Simulation summary

YScPd4Sn2(11-20) surface (R-3m), 6.9-Å-thick slab / hybrid DFT (HSE06) / calculated band gap Eg 0.00 eV
AgCu4F8 (C2/m), neutral missing fluorine atom (v_F) (site 2 of 3), calculated in a cell of 26 atoms / hybrid DFT (HSE06) / mean density of states in a window of roughly ±0.4 eV centred on EF 0.170 states/eV per atom / spin polarisation of the electronic states near the Fermi level -99.96 % / net spin magnetization integrated over the cell 5 μ_B / highest spin magnetic moment among all atomic sites 0.812 μ_B
La2Cl5At (Pm), neutral La vacancy (next to 1 At and 8 Cl), 32-atom cell / r2SCAN+rVV10 / highest spin magnetic moment among all atomic sites 0.872 μ_B
Cr6CoRu (Pm-3) / optB88-vdW / mean density of states in a window of roughly ±0.4 eV centred on EF 1.369 states/eV per atom